DFT results

- Sn2SO5 in C2/m: SCAN calculated minimum direct energy gap 3.124 eV
- magnesium orthosilicate (Mg2SiO4) in P-3m1, trigonal: PBE+D3(BJ) average electron effective mass 0.40 m0
- 4H diamond (carbon): PBE+D4 (remark: doubtful: it includes the strain energy of another functional's geometry) ΔE vs. the cubic diamond phase 10.38 meV per atom
- As3LaSb2 in P-6m2, hexagonal, +0.75% equibiaxial strain in (10-10): r²SCAN average volume per atom 26.7 A^3/atom
- C4Si3Sn in P-43m, cubic: GGA-PBE average electron effective mass 0.57 m0
- Ge2O8SiSn in C2/m, monoclinic, uniaxial [001] strain of +0.5%: PBE+D3(BJ) average electron effective mass 0.25 m0
- CuAlW2O8 in P2, on the lattice of CuGaW2O8: GGA-PBE calculated minimum direct energy gap 0.729 eV
- Sc4In3N7 in R-3m, R-3m order with 14% unlike pairs: r²SCAN (remark: doubtful: it includes the strain energy of another functional's geometry) energy difference ΔE with respect to the R3m ordered configuration -7.014 meV per atom
- CaAl2PbO6 in P4/mmm: r²SCAN+rVV10 (remark: doubtful: the average over energy may be far from the value at the Fermi level itself, and can even change the other way) near-Fermi-level density of states (DOS, window half-width ≈ 0.2 eV) 0.510 states/eV per atom
- Pt3Ge (platinum germanide) in C2/m, monoclinic, at a pressure of 12 GPa: r²SCAN (remark: doubtful) near-Fermi-level density of states (DOS, window half-width ≈ 0.2 eV) 0.206 states/eV per atom
- Hf2S4Se2Zr, nanosheet, +3.2% uniaxial strain along the shortest lattice vector, other dimensions fixed: r²SCAN avg. NN distance rNN 2.572 Å, thickness between the outermost atoms 3.114 Å, distance from sulfur to the closest atom in its first coordination shell 2.532 Å, maximum first-shell bond length around sulfur 2.593 Å
- intermetallic Sc2Ag2Sn in P4/mbm, tetragonal: r²SCAN average volume per atom 20.6 A^3/atom